* vacant O site near the boundary between non-crystalline SiO₂ and non-crystalline InGaZnO₄ (model 2), 0.5 Å into the amorphous InGaZnO4 from interface 1: HISS (remark: one site in one model; a metastable level in HSE06; the glass itself may hold the carrier; includes a wider rearrangement of the stack; the carrier is trapped on other atoms nearby; the same calculation in HSE06 missed its lab check) (-1/-2) charge transition level above the VBM of amorphous InGaZnO₄ 3.14 eV
* oxygen interstitial close to the amorphous Al₂O₃/amorphous InGaZnO₄ interface, 1.5 Å into the amorphous InGaZnO4 from interface 2, bonded to 1 In + 2 O at charge +2, bonded to 1 Al + 1 Ga + 1 In + 1 Zn at charge -2: TASK (remark: one site in one model; one charge is only metastable; the glass itself may hold the carrier; not converged with the cell's size; the same calculation in HSE06 missed its lab check) (+2/+1) charge transition level above the VBM of amorphous InGaZnO₄ -0.80 eV
* C_O + F near the interface of amorphous HfO₂ on amorphous InGaZnO₄, 6.1 Å into the amorphous InGaZnO4 from interface 1: r²SCAN (remark: one site in one model; a metastable level in HSE06; includes a wider rearrangement of the stack; the same calculation in HSE06 missed its lab check) (+4/+3) charge transition level above the VBM of amorphous InGaZnO₄ 0.05 eV